{"formula": "CaO", "xc": "DFT-r2SCAN", "lattice thermal conductivity along the most conductive direction at 300 K (BTE, r2SCAN) [W/(m K)]": 28.25}
{"formula": "Sc2MoO6", "sg": "P42/mnm, #136", "xc": "DFT-r2SCAN", "lattice thermal conductivity along the most conductive direction at 300 K (BTE, r2SCAN) [W/(m K)]": 7.22}
{"formula": "Sr2TeF2", "sg": "I4/mmm, #139", "xc": "DFT-r2SCAN", "lattice thermal conductivity along the most conductive direction at 300 K (BTE, r2SCAN) [W/(m K)]": 4.52}
{"formula": "Ba2CePtO6", "sg": "Fm-3m, #225", "xc": "DFT-r2SCAN", "lattice thermal conductivity along the most conductive direction at 300 K (BTE, r2SCAN) [W/(m K)]": 5.76}
{"formula": "kyawthuite (BiSbO4)", "xc": "DFT-r2SCAN", "lattice thermal conductivity along the most conductive direction at 300 K (BTE, r2SCAN) [W/(m K)]": 10.79}
{"formula": "Cu3VS4", "sg": "P-43m", "xc": "DFT-r2SCAN", "lattice thermal conductivity along the most conductive direction at 300 K (BTE, r2SCAN) [W/(m K)]": 8.62}
{"formula": "In6MoO12", "sg": "R-3, #148", "xc": "DFT-r2SCAN", "lattice thermal conductivity along the most conductive direction at 300 K (BTE, r2SCAN) [W/(m K)]": 2.52}
{"formula": "HfZrO4", "sg": "P21", "xc": "DFT-r2SCAN", "lattice thermal conductivity along the most conductive direction at 300 K (BTE, r2SCAN) [W/(m K)]": 10.10}
{"formula": "BaCaMgSb2", "sg": "Cmc21, #36", "xc": "r2SCAN+rVV10", "lattice thermal conductivity along the most conductive direction at 300 K (BTE, r2SCAN) [W/(m K)]": 2.80}
{"formula": "chalcopyrite BeSiAs2", "xc": "r2SCAN+rVV10", "lattice thermal conductivity along the most conductive direction at 300 K (BTE, r2SCAN) [W/(m K)]": 129.45, "κL enhancement of the isotopically pure crystal over natural abundance at 300 K in r2SCAN with van der Waals interactions [%]": 0.94}
{"formula": "Mg2SbN3", "sg": "C2/m, #12", "case": "temperature: 300, grain: 20", "xc": "DFT-r2SCAN", "lattice thermal conductivity along the most conductive direction at 300 K (BTE, r2SCAN) [W/(m K)]": 15.10, "isotropic average of the lattice thermal conductivity tensor at 300 K without isotopic disorder (phonon Boltzmann equation, r2SCAN meta-GGA) [W/(m K)]": 14.33, "r2SCAN BTE 4ph share of heat-carrying phonon scattering at T = 300 K [%]": 3.8, "mean free path above which phonons carry half of the heat at 300 K (Boltzmann transport, r²SCAN) [nm]": 89.5, "lattice thermal conductivity κa at 300 K from r2SCAN BTE calculations [W/(m K)]": 15.09, "κL along b at 300 K (r2SCAN, phonon BTE) [W/(m K)]": 14.47}
{"formula": "AgGa2AsSe2", "sg": "I-4m2, #119", "xc": "r2SCAN+rVV10", "lattice thermal conductivity along the most conductive direction at 300 K (BTE, r2SCAN) [W/(m K)]": 2.19}